DFT results

the Ru (10-11)/monolayer MoSi2N4 junction was studied in r²SCAN+rVV10, where its unrelaxed work of separation equals 0.627 J/m², its spacing equals 2.514 Å, its work function of the contact equals 5.102 eV and its change of vacuum level on adding the sheet equals -1.535 eV.
a HfSi2 contact to AlN (0001) was studied in DFT-r2SCAN, where its interface energy equals 1.89 J/m².